Simulation summary

orthorhombic CaSe2O5 (calcium diselenite) in Pbcn was studied in hybrid DFT (HSE06), where its calculated bandgap equals 4.83 eV.